compound & space group & system & lab value & method & ΔHf [eV atom⁻¹] \\
\hline
rock-salt InN & Fm3̄m & - & InN (P63mc): formation enthalpy -4.8 kcal/mol (298 K) & RPA@r2SCAN & 0.11 \\
Ba₂Mg₂BiSbH₂ & P2₁/m & 2:2 superlattice & - & r2SCAN & -0.83 \\
RbKBa₂P₂ & P4̄m2 & 2:2 superlattice & - & r2SCAN & -0.84 \\
Ta₄Mn₃Fe & Pmmm & - & - & PET-OMat-S (machine-learned potential) & -0.26 \\